DFT results

Calculations on the reaction NH2N* → NH2* + N* on Ru(10-11) with optB88-vdW//rev-vdW-DF2 (remark: not checked against measurements) yield a reaction energy at infinite separation of the adsorbed species of -1.77 eV.
Calculations on the surface reaction CCCHCHCCC_ads → CCHCHCC_ads + C2_ads over Mo(110) with rev-vdW-DF2 (remark: not checked against measurements) yield a reaction energy at infinite separation of the adsorbed species of -0.55 eV.